Simulation summary

According to r2SCAN, MoRh4 (space group I4/m) has a principal EFG component V_zz at the Mo site of -0.43 ×10²¹ V/m², an EFG asymmetry (Mo) of 0.00, a size of the Mo NMR quadrupolar coupling C_Q of 0.228 MHz, a frequency of the uppermost Mo NQR line of 0.069 MHz, a principal EFG component V_zz at the Rh site of -2.01 ×10²¹ V/m² and an EFG asymmetry (Rh) of 0.89.
At the r2SCAN level, Mg3Pd12Bi (space group P4/mmm) shows a principal EFG component V_zz at the Bi site of 6.01 ×10²¹ V/m², an EFG asymmetry (Bi) of 0.00, a size of the Bi NMR quadrupolar coupling C_Q of 61.3 MHz and a frequency of the uppermost Bi NQR line of 10.2 MHz.